Crystal; Space group; Theory; Result
Ir₂NbTa₅; P4̄m2; DFT-r2SCAN; "interband part of Im ε(ω) at a photon energy of 0.5 eV 86; interband part of Im ε(ω) at a photon energy of 0.75 eV 64; interband part of Im ε(ω) at a photon energy of 1 eV 56; interband part of Im ε(ω) at a photon energy of 1.25 eV 39; interband part of Im ε(ω) at a photon energy of 1.5 eV 39; interband part of Im ε(ω) at a photon energy of 2 eV 37"
LaICl2; P21/m; r²SCAN+rVV10; "mean Bader atomic volume of lanthanum 20.4 Å^3; mean Bader atomic volume of iodine 44.7 Å^3; mean Bader atomic volume of chlorine 26.5 Å^3"
MnMgGe₂O₆; C2/c; r²SCAN+U; "slope of Eg versus pressure -27.2 meV/GPa; calculated volume deformation potential of the band gap aV 3.19 eV; logarithmic volume derivative of the magnetic moment 0.08; bulk modulus −V(∂P/∂V) 117 GPa"
IrPb₂SrO₆; P2₁/c; DFT-r2SCAN; "distance between the nearest iridium and oxygen atoms 1.93 angstrom; distance between the nearest lead and oxygen atoms 2.44 angstrom; distance between the nearest strontium and oxygen atoms 2.45 angstrom"
HfK₂Br₅Cl; I4mm; r²SCAN+rVV10; "K 3p electron count per atom (filled states) 6.0; DOS-weighted average of E − E_VBM over occupied K 3p states -12.47 eV; Hf 5d electron count per atom (filled states) 2.5; Br 4p electron count per atom (filled states) 5.5; DOS-weighted average of E − E_VBM over occupied Br 4p states -1.53 eV; Cl 3p electron count per atom (filled states) 5.5"
Ga₂Pt₂CaSr; P3̄m1; DFT-r2SCAN; "elastic constant C11 134 GPa; elastic constant C12 99.3 GPa; elastic constant C13 53.2 GPa; elastic constant C33 52.6 GPa; elastic constant C44 25.8 GPa; elastic constant C14 1.5 GPa"
PdAgCsCl₆; P312; r²SCAN+rVV10 shifted to the HSE06 gap; "refractive index for 589 nm light polarised normal to the c axis 0.79; refractive index along the c axis at 589 nm 1.85"
C₁₄H₁₀Li₂O₆; P2₁/c; r²SCAN with spin–orbit coupling; "spin-orbit-induced spin splitting in the valence band 0.00 meV; spin-splitting parameter α of the valence band 0.00 eV Å; spin-orbit-induced spin splitting in the conduction band 0.00 meV; CB spin-splitting coefficient α 0.00 eV Å"